- tetragonal P4mm BaTiO₃(001) ferroelectric capacitor with Au(001) electrodes under short-circuit boundary conditions, 16 cation planes thick, ending in TiO2 below and BaO above, fcc Au strained to fit the film, abrupt single-domain model, polarized toward the top interface: TASK on r2SCAN+rVV10 geometries (remark: the same calculation in HSE06 missed its lab check; sensitive to the k-mesh; a band edge is near the Fermi level in r2SCAN+rVV10, so carriers may spill into the film) n-type Schottky barrier with polarisation pointing away from the interface 0.34 eV, Φn (P pointing toward the interface) 0.48 eV, hole barrier height for polarization directed away from the interface 2.29 eV, p-type SBH (polarization into the interface) 2.14 eV
- shorted parallel-plate capacitor made of (0001)-oriented WZ AlN and (100)-oriented, oxygen-terminated RuO₂ electrodes, 8 cation monolayers, rutile-phase RuO₂ epitaxially strained to the film, monodomain: PBEsol on r2SCAN+rVV10 geometries (remark: the same calculation in HSE06 missed its lab check; an electrode reconstructed; an interface reacted) n-type Schottky barrier with polarisation pointing away from the interface 3.15 eV, Φn (P pointing toward the interface) 1.83 eV, hole barrier height for polarization directed away from the interface 1.03 eV, p-type SBH (polarization into the interface) 2.36 eV
- shorted FeCAP made of (111)-oriented Pca21 Hf₀.₅Zr₀.₅O₂ and Ru(0001) electrodes, 6 cation planes thick, ordered alloy, hcp Ru strained to fit the film, abrupt single-domain model, polarization counted from cubic fluorite, with 1/4 O removed for each outermost cation at its top interface, polarized toward the top interface: PBEsol with a finer k-mesh on r2SCAN+rVV10 geometries (remark: the same calculation in HSE06 missed its lab check) n-type Schottky barrier with polarisation pointing away from the interface 1.53 eV, Φn (P pointing toward the interface) 1.59 eV, hole barrier height for polarization directed away from the interface 2.49 eV, p-type SBH (polarization into the interface) 2.43 eV
- SrRuO₃/t-PbTiO₃ (P4mm)/SrRuO₃ (001) junction with SrO-terminated electrodes at zero bias (short circuit), 17-cation-layer film, TiO₂ termination, biaxial epitaxial strain of -1%, SrRuO₃ (cubic perovskite) strained to the film lattice, abrupt monodomain model: PBEsol on r2SCAN+rVV10 geometries (remark: the same calculation in HSE06 missed its lab check; sensitive to spin; carriers spilled into the film in r2SCAN+rVV10, so barriers and fields reflect a pinned band edge, not the interface) n-type Schottky barrier with polarisation pointing away from the interface 1.20 eV, Φn (P pointing toward the interface) -0.28 eV, hole barrier height for polarization directed away from the interface 0.37 eV, p-type SBH (polarization into the interface) 1.85 eV
- shorted parallel-plate capacitor made of (0001)-oriented WZ AlN and (111)-oriented, titanium-terminated TiN electrodes, film: 12 cation layers, single domain, electrodes: cubic (B1) TiN strained to film, interfaces: abrupt: PBEsol with a finer k-mesh on r2SCAN+rVV10 geometries (remark: the same calculation in HSE06 missed its lab check; sensitive to spin) n-type Schottky barrier with polarisation pointing away from the interface 1.81 eV, Φn (P pointing toward the interface) 2.09 eV, hole barrier height for polarization directed away from the interface 2.42 eV, p-type SBH (polarization into the interface) 2.14 eV
- a shorted capacitor of wurtzite Al0.67Sc0.33N (0001) between Pt(111) electrodes, 8 cation planes thick, ordered alloy with zigzag chains of the rarer cation, fcc Pt strained to fit the film, abrupt single-domain model: self-consistent HSE06 on r2SCAN+rVV10 geometries (remark: the same calculation in HSE06 missed its lab check; a hybrid is unreliable in the metal) n-type Schottky barrier with polarisation pointing away from the interface 2.46 eV, Φn (P pointing toward the interface) 2.73 eV, hole barrier height for polarization directed away from the interface 1.79 eV, p-type SBH (polarization into the interface) 1.53 eV
- a shorted capacitor of wurtzite Ga0.67Sc0.33N (0001) between N-ended NbN(111) electrodes, 8 cation planes thick, ordered alloy with zigzag chains of the rarer cation, rock-salt NbN strained to fit the film, abrupt single-domain model: RPBE on r2SCAN+rVV10 geometries (remark: the same calculation in HSE06 missed its lab check; the electrode is strained by up to 6.2%; an electrode reconstructed) n-type Schottky barrier with polarisation pointing away from the interface 1.84 eV, Φn (P pointing toward the interface) 1.32 eV, hole barrier height for polarization directed away from the interface 1.32 eV, p-type SBH (polarization into the interface) 1.84 eV
- a shorted capacitor of tetragonal (P4mm) BaTiO3 (001) between SrO-ended SrRuO3(001) electrodes, 17 cation planes thick, ending in TiO2, at -2.2% biaxial strain, cubic perovskite SrRuO3 strained to fit the film, abrupt single-domain model: RPBE on r2SCAN+rVV10 geometries (remark: the same calculation in HSE06 missed its lab check; sensitive to spin; a band edge is near the Fermi level in r2SCAN+rVV10, so carriers may spill into the film) n-type Schottky barrier with polarisation pointing away from the interface 1.13 eV, Φn (P pointing toward the interface) -0.03 eV, hole barrier height for polarization directed away from the interface 0.81 eV, p-type SBH (polarization into the interface) 1.98 eV
- t-BaTiO₃(001) (space group P4mm) between TiC(001) electrodes in short circuit, 16 cation planes thick, ending in TiO2 below and BaO above, rock-salt TiC strained to fit the film, abrupt single-domain model, polarized toward the top interface: LDA on r2SCAN+rVV10 geometries (remark: the same calculation in HSE06 missed its lab check; the electrode is strained by up to 8.2%; a band edge may be pinned at the Fermi level) n-type Schottky barrier with polarisation pointing away from the interface 0.62 eV, Φn (P pointing toward the interface) 0.14 eV, hole barrier height for polarization directed away from the interface 1.15 eV, p-type SBH (polarization into the interface) 1.63 eV
- metal-ferroelectric-metal stack of (001)-oriented Pca2_1 Hf₀.₅Zr₀.₅O₂ and Ni(001) electrodes at zero bias, single-domain ordered-alloy film of 8 cation layers, abrupt interfaces, fcc-Ni coherently strained to the film, cubic fluorite as the polarization reference: LDA on r2SCAN+rVV10 geometries (remark: the same calculation in HSE06 missed its lab check) n-type Schottky barrier with polarisation pointing away from the interface 1.79 eV, Φn (P pointing toward the interface) 1.95 eV, hole barrier height for polarization directed away from the interface 2.19 eV, p-type SBH (polarization into the interface) 2.04 eV
- MFM capacitor of tetragonal (P4mm) PbTiO₃ (001) with its Rh-terminated RhAl(001) top and bottom electrodes shorted, 16 cation planes thick, ending in TiO2 below and PbO above, CsCl-type RhAl strained to fit the film, abrupt single-domain model, polarized toward the top interface: LDA on r2SCAN+rVV10 geometries (remark: the same calculation in HSE06 missed its lab check; the electrode is strained by up to 7.8%) n-type Schottky barrier with polarisation pointing away from the interface 0.75 eV, Φn (P pointing toward the interface) 0.48 eV, hole barrier height for polarization directed away from the interface 0.88 eV, p-type SBH (polarization into the interface) 1.15 eV
- monoclinic P21/c ZrO₂ (001) film sandwiched between short-circuited W(110) electrodes, 8 cation planes thick, clamped to the polar phase's lattice, twofold axis a along the polar phase's long axis, bcc W strained to fit the film, abrupt single-domain model: TASK on r2SCAN+rVV10 geometries (remark: the same calculation in HSE06 missed its lab check) electron barrier height averaged over both interfaces 1.23 eV, hole barrier height averaged over both interfaces 3.73 eV
- metal-ferroelectric-metal stack of (111)-oriented Pca2_1 ZrO₂ and Ir(111) electrodes at zero bias, film: 6 cation layers, single domain, electrodes: FCC Ir strained to film, interfaces: abrupt, polarization reference: cubic fluorite: PBEsol with a finer k-mesh on r2SCAN+rVV10 geometries (remark: the same calculation in HSE06 missed its lab check) n-type Schottky barrier with polarisation pointing away from the interface 1.60 eV, Φn (P pointing toward the interface) 1.78 eV, hole barrier height for polarization directed away from the interface 2.21 eV, p-type SBH (polarization into the interface) 2.03 eV
- metal-ferroelectric-metal stack of (111)-oriented Pca2_1 ZrO₂ and Al(111) electrodes at zero bias, film: 6 cation layers, single domain, electrodes: FCC Al strained to film, interfaces: abrupt, polarization reference: cubic fluorite: HSE06 band edges on the r2SCAN+rVV10 line-up (remark: this method missed its lab check) n-type Schottky barrier with polarisation pointing away from the interface 1.29 eV, Φn (P pointing toward the interface) 1.40 eV, hole barrier height for polarization directed away from the interface 4.25 eV, p-type SBH (polarization into the interface) 4.14 eV
- tetragonal P4mm PbTiO₃(001) ferroelectric capacitor with V(001) electrodes under short-circuit boundary conditions, ferroelectric thickness 17 cation layers, PbO terminal planes, bcc vanadium contacts strained to match the film, ideally abrupt interfaces, one domain: PBEsol with a finer k-mesh on r2SCAN+rVV10 geometries (remark: the same calculation in HSE06 missed its lab check; the electrode is strained by up to 7.9%; carriers spilled into the film in r2SCAN+rVV10, so barriers and fields reflect a pinned band edge, not the interface) n-type Schottky barrier with polarisation pointing away from the interface 0.06 eV, Φn (P pointing toward the interface) 0.10 eV, hole barrier height for polarization directed away from the interface 1.66 eV, p-type SBH (polarization into the interface) 1.62 eV
- shorted FeCAP made of (001)-oriented Pca21 Hf₀.₅Zr₀.₅O₂ and Mo(110) electrodes, thickness: 8 cation planes, alloy: ordered, electrodes: bcc Mo strained to the film, model: abrupt, single-domain, P reference: cubic fluorite, top interface: 100% Y on the outermost cation sites and 1/2 O removed per site, P direction: top to bottom: PBEsol on r2SCAN+rVV10 geometries (remark: the same calculation in HSE06 missed its lab check) n-type Schottky barrier with polarisation pointing away from the interface 2.69 eV, Φn (P pointing toward the interface) 1.12 eV, hole barrier height for polarization directed away from the interface 1.32 eV, p-type SBH (polarization into the interface) 2.89 eV